Simulation summary

Q: What does r2SCAN+rVV10 give for Cs2EuAt4 (space group I4/mmm)?
A: The quadrupole coupling size (Eu) is 57.6 MHz and the highest NQR line (Eu) is 17.3 MHz.

Task: estimate the r2SCAN result for ScMgB (space group R-3m).
Answer: permittivity at 633 nm (ε1) -6.4 and permittivity at 633 nm (ε2) 16

Task: estimate the r2SCAN+U result for LiCuSbO4 (space group Imma).
Answer: site moments (Cu) 0.70 μB

Task: estimate the r2SCAN result for WCo3Ni4 (space group I4/mmm).
Answer: interband ε2 (0.5 eV) 46, interband ε2 (0.75 eV) 40, interband ε2 (1 eV) 42, interband ε2 (1.25 eV) 55, interband ε2 (1.5 eV) 52 and interband ε2 (2 eV) 40

Q: What does r2SCAN give for VNiRuIr (space group Pmmm) (remark: metallic, and in good metals electrons carry most of the heat)?
A: The bulk over shear modulus is 1.82, the longitudinal sound speed is 6.25 km/s, the transverse sound speed is 3.52 km/s, the mean sound speed is 3.91 km/s, the Debye temperature is 499 K and the minimum lattice thermal conductivity is 1.4 W/(m K).

Task: estimate the r2SCAN result for AgSn4(PO4)6 (space group P-1).
Answer: mean electron effective mass 5.50 electron masses

Task: estimate the r2SCAN result for Zr3SnO4F6 (space group Fm-3m).
Answer: electron density of states mass 3.3 m_e, effective density of conduction states at 300 K 1.5e+20 per cm³, distance to the next conduction band 0.65 eV, hole mass 0.85 m_e, hole density of states mass 0.84 m_e and effective density of valence states at 300 K 1.9e+19 per cm³

Task: estimate the r2SCAN result for MgZn4Al (space group Immm).
Answer: electrons per atom (filled shells, Zn 3d) 10, band centre from the Fermi level (filled shells, Zn 3d) -7.94 eV, electrons per atom (filled shells, Al 3p) 3.3 and band centre from the Fermi level (filled shells, Al 3p) -4.16 eV